DFT results

Li₃Au₃Sn₂ (space group P-4m2) by PBEsol -> magnetic moment 0.0 μB per atom
ScPb (space group I4₁/amd) by r2SCAN -> magnetic moment 0.0 μB per atom
K2GaAlTe4 (space group C2) by r2SCAN+rVV10 -> magnetic moment 0.0 μB per atom
PbMoO₄ (space group I4₁/amd) by r2SCAN+rVV10 -> magnetic moment 0.0 μB per atom
ZnNi(CN)4 (space group Pccm) by r2SCAN -> magnetic moment 0.0 μB per atom
Hf3P2 (space group P-3m1) by r2SCAN -> magnetic moment 0.0 μB per atom
In₁₃N₃ (space group P3m1) by r2SCAN+rVV10 -> magnetic moment 0.0 μB per atom
Cs₂NaScH₆ (space group Fm-3m) by r2SCAN+rVV10 -> magnetic moment 0.0 μB per atom
KH₂AsO₄ (space group Fdd2) by r2SCAN+rVV10 -> magnetic moment 0.0 μB per atom
RbLiTiO₃ (space group Cmcm) by PBEsol -> magnetic moment 0.0 μB per atom
CaRhP (space group Pnma) by PBE -> magnetic moment 0.0 μB per atom
Rb₂Ga₂Sb₂O₇ (space group P-3m1) by r2SCAN -> magnetic moment 0.0 μB per atom
CsTlI₂ (space group P4/mmm) by r2SCAN+rVV10 -> magnetic moment 0.0 μB per atom
Th₂Tc₃Ga (space group R-3m) by PBEsol -> magnetic moment 0.0 μB per atom
PbBr2 (space group I41/amd) by r2SCAN -> magnetic moment 0.0 μB per atom
NaCo₂AuO₄ (space group P-6m2) by r2SCAN+U -> magnetic moment 0.0 μB per atom
ZrO(OH)₂·6H₂O (space group P2/m) by r2SCAN+rVV10 -> magnetic moment 0.0 μB per atom
LuTe4 (space group P4/nmm) by r2SCAN+rVV10 -> magnetic moment 0.0 μB per atom
YMoGe (space group P4/nmm) by r2SCAN -> magnetic moment 0.1 μB per atom
Li₂WO₄(II) by r2SCAN -> magnetic moment 0.0 μB per atom
MgAl₂GeAs₄ (space group I-4) by r2SCAN+rVV10 -> magnetic moment 0.0 μB per atom
CuBe₂BS₄ (space group Pc) by r2SCAN -> magnetic moment 0.0 μB per atom
BiSI (space group Pnma) by HSE06+D3 -> magnetic moment 0.0 μB per atom
K₂MgPb₆ (space group P-3m1) by r2SCAN -> magnetic moment 0.0 μB per atom
ScBeC (space group P-6m2) by r2SCAN -> magnetic moment 0.0 μB per atom
Ni₃Be₃As₂ (space group R-3m) by r2SCAN -> magnetic moment 0.0 μB per atom
bismoclite (BiOCl) by r2SCAN+D4 -> magnetic moment 0.0 μB per atom
RbTaAs₂ (space group I-42d) by r2SCAN -> magnetic moment 0.0 μB per atom
GeBrF (space group Pnma) by rev-vdW-DF2 -> magnetic moment 0.0 μB per atom
Y₃Ga₂As₂ (space group R-3m) by r2SCAN -> magnetic moment 0.0 μB per atom
TlInSn₂S₄ (space group P2/m) by r2SCAN+rVV10 -> magnetic moment 0.0 μB per atom
Na₂CdO₂ (space group I4/mmm) by r2SCAN -> magnetic moment 0.0 μB per atom